Within PBE, Mn2NiAuAs2 in R3m is found to have a net moment of 1.5 μB/atom. trigonal Au2CuInSn in P3m1 (biaxial ε∥ = -1.5%, (11-20) plane) was studied in CHGNet 0.3.0 (machine-learned potential), where its volume equals 22 Å³/atom. tetragonal CuGaSe2 in I4_1/amd was studied in PBE (remark: doubtful: it includes the strain energy of another functional's geometry), where its energy relative to the I-42d structure equals 180.2 meV/atom. tetragonal ordered Ga0.5Al0.5P0.25As0.75 in P-4m2 (biaxial ε∥ = +0.5%, (001) plane) was studied in r2SCAN, where its hole mass (harmonic mean over directions) equals 0.221 m_e, its energy relative to the unstrained cell equals 0.469 meV/atom and its mean in-plane stress, positive in tension equals 0.649 GPa. Within r2SCAN, TaNbMo2Al12 in Pmmm is found to have a volume of 15 Å³/atom. Within SevenNet-l3i5 (machine-learned potential), orthorhombic SrPtZn in Ima2 (biaxial ε∥ = -0.8%, (001) plane) is found to have an energy relative to the unstrained cell of 0.814 meV/atom and a mean in-plane stress, positive in tension of -0.705 GPa. Within PBE, hexagonal Ti3Pb in P6_3/mmc is found to have a density of states within about 0.2 eV of the Fermi level of 1.111 states/eV per atom. orthorhombic Sb2SSeI2 in Pmn2_1 ([100], [001] shear strain component = +1.8%) was studied in PBE+D3(BJ), where its energy relative to the unstrained cell equals 0.677 meV/atom and its shear stress equals 0.401 GPa.